Simulation summary

F6MgMnTl2 (space group Fm-3m), sulfur replacing fluorine (S_F), site fraction 1/18 by SOGGA (remark: doubtful: it includes the strain energy of another functional's geometry) → substitutional energy 4.1 eV